We ran rMS-RPBEl on YMn2SnSi (I4mm) (remark: not the ground state; doubtful: it includes the strain energy of another functional's geometry) and found that its ΔEf is -0.40 eV/atom. We ran r²SCAN on BaIrO2 (Cmcm) (+1% biaxial strain in the (010) plane) and found that its a is 5.743 Å, its lattice parameter b is 9.347 Å, its cell length c is 5.207 Å, its theoretical density is 8.592 g/cm3, its mean NN distance is 2.206 Å and its smallest first-neighbour distance of oxygen is 2.032 Å. We ran r2SCAN+D3(BJ) on Ta2Se5 (Pmmn) and found that its electron band mass is 0.64 m0. When TaCr8 (I4/mmm) (+2.25% shear strain between [100] and [001]) is calculated with v2-sregTM, the D(E) averaged from about 0.2 eV below to about 0.2 eV above EF is 0.594 states/eV per atom. When phosphorus pentachloride (PCl5) (P2_1/c) is calculated with rVV10, the Voigt–Reuss–Hill shear modulus is 2.30 GPa, the Hill-averaged Young's modulus is 6.36 GPa and the VRH Poisson's ratio is 0.381. When TaSiSe2 (P6_3/mmc) is calculated with BEEF-vdW, the D(E) averaged from about 0.2 eV below to about 0.2 eV above EF is 0.407 states/eV per atom. We ran HSE on MgSc2Rh (P4/mmm) and found that its single-crystal elastic constant C44 is 60.24 GPa, its VRH Poisson's ratio is 0.306, its aggregate compressional wave velocity VP is 5.117 km/s, its transverse elastic wave velocity in the polycrystal is 2.703 km/s and its ΘD (elastic) is 332.5 K. We ran PET-OMat-S (machine-learned potential) on NbIrCuAl5 (P3m1) and found that its compression modulus is 125 GPa.